Simulation summary

FePtNi [I4mm] by r2SCAN meta-GGA (remark: doubtful: it includes the strain energy of another functional's geometry) → formation enthalpy -0.18 eV/atom
Zr2GaBi [Amm2] by DFT (PBEsol) → atomic volume 21.5 Å³ per atom
Mg5Zn2O7 [C2/m], (100) biaxial strain, ε = +3% by DFT (PBE) → harmonic mean of the directional hole effective masses 1.451 mₑ, elastic strain energy 16.20 meV atom⁻¹, mean in-plane normal stress in the tension-positive convention 8.613 GPa
ordered Ge0.125Si0.875 [Amm2] by PET-MAD-S 1.6 (machine-learned potential) → atomic volume 20.4 Å³ per atom
FeCoNi2 [Fm-3m] by EAM (force field) → wavenumber of the lowest-lying optical phonon at the Brillouin zone centre (negative if imaginary) 215.0 cm-1
Mg2Bi2O7 [C2/m] by DFT (PBEsol) → theoretical Eg^dir 0.598 eV
h-BN [P63/mmc], -1.5% biaxial strain in the (0001) plane by r2SCAN+rVV10 → elastic strain energy 15.02 meV atom⁻¹, mean in-plane normal stress in the tension-positive convention -18.31 GPa
ordered GaTe0.75Se0.25 [P3m1], [0001] axis strained uniaxially by +1% by vdW-DF-cx → theoretical electronic band gap 0.49 eV
InGaP2 [P3m1], +1.2% biaxial strain in the (0001) plane by PET-MAD-S 1.6 (machine-learned potential) → atomic volume 23.4 Å³ per atom
ScBiMn2O6 [R3], [0001] axis strained uniaxially by +2.4% by DFT (PBEsol) → mean lateral strain ε_lat -0.582 %
In2NP [Pmc21] by r2SCAN+rVV10 (remark: without LO-TO splitting) → top zone-centre optical mode 528 cm-1
PbNbO3 [Pm-3m] by PET-OMat-S (machine-learned potential) → bulk modulus K 176 GPa